DFT results

When clean alpha-phase MoO3(010) substrate after HF adsorption (molecular adsorbate, areal density 0.77 nm⁻²) is calculated with ωB97M-V//r²SCAN+rVV10 (remark: not checked against measurements), the energy of adsorption, negative when adsorption is favorable is -0.25 eV. We ran r2SCAN on a Ga atom (bonded to 4 O; 3.95 Å from the defect) at an O vacancy (charge 0; the missing O was bonded to 2 In, 1 Ga and 1 Zn; nearest metals Ga at 1.4 Å, In at 2.0 Å, Zn at 2.5 Å, In at 2.7 Å and Zn at 3.2 Å) in InGaZnO4 with an amorphous structure (remark: not checked against measurements; a learned potential made the glass; with the core hole its sign may differ) and found that its initial-state Ga 1s core-level binding energy shift relative to the Ga average in the defect-free film is -0.32 eV and its Ga 1s binding energy shift in the initial-state approximation, relative to the same atom without the defect is -0.26 eV. We ran RPBE ΔSCF on r²SCAN+rVV10 geometries on a Ga atom (in C2H6Ga; bonded to 2 C, and to 2 Al of the surface) of reacted GaMe3 (split into C2H6Ga (on Al) and CH3 (on Al)) on pristine aluminum (111) substrate (coverage = 0.91/nm2) (remark: not checked against measurements; other products may be lower) and found that its core-level Ga 2p3/2 binding-energy shift (relative to Ga bonded to 3 C in gaseous GaMe3, after adding the adsorbate-free surface's work function) is -2.86 eV. We ran RPBE + defect scattering theory on an Al vacancy defect in Al8Mo3 in C2/m (the 4i Al site whose nearest neighbor is Al at 2.68 Å, cell with β = 101°) (remark: not checked against measurements; only the initial slope, as a whole at.% may add far less; may not be converged with the cell's size) and found that its direction-averaged residual resistivity per atomic percent in the dilute limit is 1880 μΩ cm per at.%. When a C atom (in C4H10OSi; bonded to 3 H and C) of the adsorbed product of the step O-H* + O-Si(nPr)(OMe)2* → (O)2Si(nPr)(OMe)* + MeOH (earlier: Si(nPr)(OMe)3 binds at O-H and loses OMe as MeOH) on amorphous SiO2 surface at a coverage of 4.1 OH per nm² (coverage = 0.69/nm2) is calculated with r²SCAN ΔSCF on r²SCAN+rVV10 geometries (remark: its lab check passed, but had no case like this; one small patch, and a learned potential made the glass; the surface is metastable, as it has a lower form; the product may have lower forms), the C 1s core-electron binding energy (CEBE) from the adsorbate-free substrate's vacuum level on a scale anchored to one measured line is 290.65 eV. When a C atom (bonded to 2 H, N and C; one of 2 alike) of gaseous bis(1-dimethylamino-2-propoxo)nickel (Ni(dmap)2) (isolated molecule) is calculated with RPBE ΔSCF on r²SCAN+rVV10 geometries (remark: its lab check passed, but lacked some of these elements), the vacuum-referenced C 1s core-level binding energy calibrated against one experimental peak is 290.74 eV and the C 1s chemical shift referenced to the carbon atom bonded to 4 H in the free CH4 molecule is -0.10 eV. When the gas-phase DI process e⁻ + MoBr2(CO)2 → 2e⁻ + MoBr2(CO)⁺ + CO is calculated with r²SCAN-D4//ωB97X-D3(BJ) (remark: not checked against measurements), the thermodynamic threshold energy at 0 K is 10.13 eV. We ran B2GP-PLYP-D3(BJ)//ωB97X-D3(BJ) on the ionizing collision of an electron with a free BeCl2 molecule producing BeCl + Cl⁺ + 2e (remark: not checked against measurements) and found that its thermodynamic threshold energy at 0 K is 18.33 eV. We ran PBEsol on Si_Ag at the 1/2⟨110⟩ edge dislocation in Ag in Fm-3m (b = 1/2⟨110⟩, ξ ∥ ⟨112⟩, (111) glide plane, defect repeated periodically every 9.9 Å along the line) and found that its dNN(Si) at the dislocation core is 2.64 angstrom, its Loewdin partial charge of the silicon atom at the dislocation core is -0.98 e, its distance from the dislocation core center to the most stable site is 6.4 angstrom and its excess Voronoi volume of its most stable site in the clean dislocation core is -2.0 %. When the Ru(0001) slab with a single In-for-Ru substitution at 4.2 Å depth is calculated with r²SCAN+rVV10 on rescaled rev-vdW-DF2 geometries (remark: the same calculation in rev-vdW-DF2 missed its lab check on pure metals), the substitution energy of In for Ru (In referenced to gas-phase InH3 minus 3/2 H2, Ru to solid Ru) is -1.11 eV. We ran r²SCAN-D4/SMD//B3LYP-D4 on the Si-N hydrolysis reaction, assisted by H2PO4⁻, in aqueous etching of silicon nitride (modeled as a Si(NHSiH3)2F-NHSiH3 cluster) (explicit solvation by 3 further H2O, 1 mol dm⁻³ etchant, by an associative mechanism) (remark: this method missed its lab check; ωB97M-V's Si-N barriers are far below those from measured etch rates) and found that its ΔG‡ at 25 °C (maximum rise in G from the reactants or any prior minimum) is 40.0 kJ/mol and its common logarithm of the transition-state theory (TST) rate per bond per second in 1 molar etchant at 25 °C is 5.8. We ran r²SCAN+rVV10 on Zr(NEtMe)4 adsorbed on bare MgO(100) (coverage 0.71 per nm², intact) and found that its sum of the net atomic Bader charges over the adsorbate is -0.25 e and its shift in the local vacuum level above the surface upon adsorption is -0.08 eV. When titanium-doped HfO2, monoclinic P21/c polymorph, 12.5% cation-site doping (εxx = εyy = -2% referred to the polar phase's (001) plane, this phase's own lowest-energy orientation, one SQS realization, Hf28Ti4O64) is calculated with HSE06 on r²SCAN+rVV10 geometries (remark: not checked against measurements), the calculated band gap Eg (counting any defect levels) is 4.7 eV. We ran r²SCAN+rVV10 on the reaction N-H* + HfCp(NMe2)3 → N-Hf(C5H5)(NMe2)2* + HNMe2 (HfCp(NMe2)3 = (cyclopentadienyl)tris(dimethylamido)hafnium) at a full inhibitor layer of butanoic acid (bound by nPrCOOH + NH2* → C4H7O2* + NH3; 4.3 per nm²) on a-Si3N4 with an areal density of 4.3 per nm² for NH2 and 4.3 per nm² for NH (in-plane cell area 1.16 nm²) (remark: not checked against measurements; from a constrained structure, not a true saddle; its edge-sharing tetrahedra may be unusually reactive; one patch of a glass that a learned potential made; the slab has a lower form) and found that its transition-state level, with the zero of energy at the separated reactants is 4.67 eV, its reaction barrier from the adsorbed state is 5.56 eV and its ΔETS = ETS(with inhibitor) − ETS(without inhibitor), best site on each surface is 5.15 eV. When F bound to the Al vacancy in TiAl in P4/mmm (F coordinated by 4 Ti, vacancy formation energy included, F from HF releasing H2, removed Al referenced to elemental Al) is calculated with r²SCAN+rVV10 on rescaled r²SCAN geometries (remark: not checked against measurements; run without spin, though r2SCAN would give the crystal moments), the solution energy without ZPE correction is 1.77 eV and the ZPE-corrected solution energy (ZPE from r2SCAN) is 1.71 eV. We ran LAK on r²SCAN geometries on an O vacancy (charge +1; the missing O was bonded to 2 In and 1 Ga; nearest metals Ga at 1.7 Å, In at 2.0 Å, In at 2.3 Å, Ga at 3.4 Å and Ga at 3.4 Å) in amorphous indium-gallium oxide (1:2 In:Ga) (remark: not checked against measurements; a learned potential made the glass; this form is never the stable one in HSE06) and found that its overall ESR hyperfine broadening from In, Ga and H nuclei (standard deviation σ) is 132.3 mT, its standard deviation of the complete electron paramagnetic resonance line shape from hyperfine coupling to all indium, gallium and hydrogen nuclei but the single largest contributor is 54.9 mT and its spin delocalization (participation ratio, fraction of the ~180-atom cell) is 0.050. We ran transition-state theory on r²SCAN+rVV10 on the reaction Mo(PhEt)2 → C16H19Mo* + H* (by C-H scission; Mo(PhEt)2 = bis(ethylbenzene)molybdenum) on bare Pt(111) (1.07 nm² cell, gas at 10 Pa) (remark: this method missed its lab check on sticking probabilities; crowded by its periodic images; the adsorbed molecule has a nearly broken bond; with estimated vibrations) and found that its Arrhenius activation energy referenced to the adsorbed state at 250 °C is 1.25 eV, its log10 of the first-order pre-exponential factor for reaction of the adsorbed species in s⁻¹ at 250 °C is 15.4 and its log10(k/s⁻¹) from the adsorbed state at 250 °C is 3.4. We ran HSE06 on the Si DB (back-bond neighbors: 1 Ge, 1 O, 1 Si) near the SiO2/strained Si0.5Ge0.5(001) interface (in-plane lattice constant of Si) (0.7 Å into the Si0.5Ge0.5 from interface 2, total charge +1, reaction: among the atoms of Si-H + H on an anion, a step that breaks O-H and forms H-H) (remark: one path at one site in one model; the H2 is bound to the site; this method missed its lab check) and found that its E(initial) − E(neutral DB) − E(H2, gas) − E(hole at Si0.5Ge0.5 VBM) is 0.28 eV and its energy of the final state with respect to the bare neutral dangling bond, a free H2 molecule and a hole at the Si0.5Ge0.5 valence band maximum is 0.43 eV. When Ba-doped tetragonal (P42/nmc) HfO2 with Ba on 3.12% of cation sites and compensating vacancies on 1.56% of O sites (εxx = εyy = -2% referred to the polar phase's (001) plane, this phase's own lowest-energy orientation, one SQS realization, Hf31BaO63) is calculated with HSE06 on r²SCAN+rVV10 geometries (remark: not checked against measurements; the tetragonal cell is distorted, and is tetragonal only on average), the calculated band gap Eg (counting any defect levels) is 5.8 eV. When a free-standing Hf0.5Zr0.5O2 slab (parent phase: monoclinic P21/c, orientation: (-101), cation layers: 8) (Hf and Zr ordered in alternating planes, 1 × (O → 2 Cl) per face per 35 Å² surface cell) is calculated with one-shot HSE06 on r²SCAN+rVV10 orbitals and geometries (remark: not checked against measurements), the surface energy per unit area (mean of both faces, relative to the crystal and free HCl and H2O at 0 K) is 0.4 J/m2, the E − E_ref (ref.: bulk monoclinic P21/c with isolated HCl and H2O at 0 K) is 114.2 meV per cation, the reaction energy relative to the bare film per O replaced by 2 Cl, consuming HCl and releasing H2O (negative if favorable) is -2.179 eV and the ionization energy shift with respect to the bare film (referenced to the bulk band edge, average of both faces) is 2.28 eV. When the reaction HfCl4 → HfCl3* + Cl* at a full inhibitor layer of acetic acid (bound by AcOH → C2H3O2* + ½ H2; 7.4 per nm²) on bare W(110) (1.48 nm² cell, gas at 10 Pa) is calculated with transition-state theory on rev-vdW-DF2//r²SCAN+rVV10 (remark: not checked against measurements; from a constrained structure, not a true saddle; the inhibitors move aside, over an unknown barrier; the product can fall back, so it assumes a further step that takes 1 s; the top may be a constrained point on the way into the layer; with estimated vibrations), the log10 of the net rate per site in s⁻¹ at 150 °C, for this reaction in the absence of competing ones is -21.3, the log10 of the net rate per site in s⁻¹ at 250 °C, for this reaction in the absence of competing ones is -19.9 and the log10 of the net rate per site in s⁻¹ at 350 °C, for this reaction in the absence of competing ones is -19.0. When the reaction HCl(g) → Cl* + H* (dissociative adsorption; Cl goes to the Ga adatom and H to the Ga rest atom) at an adatom and the nearest rest atom (bare Ga and bare Ga) on clean GaN(0001)-2×2 with Ga adatoms (1.05 nm² cell) is calculated with RPBE//r²SCAN+rVV10 (remark: not checked against measurements), the E_ads of the unreacted molecule (negative = bound) is -0.02 eV and the overall reaction energy, from the separated reactants to the product is -1.62 eV. When the gas-phase dissociation AlH2(NCO) → AlH2 + NCO is calculated with PBE0-D3(BJ)//ωB97X-D3(BJ) (remark: not checked against measurements), the 0 K bond dissociation energy is 5.19 eV. When one H2 molecule in amorphous-phase MgSiO3 (saddle point at the diffusion bottleneck in one simulation cell, ring of 4 Mg + 1 Si + 5 O, center 1.81 Å from the nearest unperturbed host atom, closest contact d(H–O) = 1.87 Å) is calculated with r²SCAN+rVV10 (remark: a learned potential made the glass; bonds of the glass change; counted from a lower form of the glass), the highest harmonic frequency from the guest-only partial Hessian is 4230 cm⁻¹, the 2nd highest harmonic normal-mode frequency of the gas species with the glass network fixed is 860 cm⁻¹, the 3rd highest harmonic normal-mode frequency of the gas species with the glass network fixed is 780 cm⁻¹, the 4th highest harmonic frequency of the guest (host atoms fixed) is 770 cm⁻¹ and the 5th highest harmonic frequency of the guest (host atoms fixed) is 610 cm⁻¹.